First-principles data

According to vdW-DF-cx, MnFe₂CoGe₂ [P3m1] (remark: doubtful: it includes the strain energy of another functional's geometry) has a formation energy from the elements of -0.20 eV atom⁻¹. At the PBE level, PNbO₄ [Cmmm] (remark: doubtful: it includes the strain energy of another functional's geometry) shows a formation energy from the elements of -1.92 eV atom⁻¹. According to PBE, In2CN [P4/mmm] has a theoretical electronic band gap of 0.00 eV. At the WC level, ordered Sn₀.₂₅Si₀.₇₅ [P3m1] shows a volume per atom of 23.3 Å3/atom. According to PBE, NaLiTa2Se6 [R3] has a volume per atom of 23.7 Å3/atom. According to r2SCAN, FeB-type titanium monosilicide [Pnma] ([010] axis strained uniaxially by +0.8%) has a volume per atom of 14.8 Å3/atom. According to PBE+U, Rb₃MnCo₂F₉ [P6₃/mmc] has a volume per atom of 15.8 Å3/atom. At the RPBE level, ordered Na₀.₅Li₀.₅S [P6₃/mmc] (-3% biaxial strain parallel to (0001)) shows a volume per atom of 20.0 Å3/atom.